Within PBEsol, the band of the Si-H stretch of SiH bonded to three Si (2 modes per cell) at the reacting site after the step O-H* + MoO2Cl2 → O-MoO2Cl* + HCl on dimerized Si(100)-(2×1) slab with one Si–OH and one Si–H bond per dimer (all Si–OH on the same side of the row) (1.2 nm² cell) (remark: not checked against measurements; the product may have lower forms; rough, from few k-points) is found to have an infrared intensity per cell, sum of the two in-plane polarizations of 39 km/mol.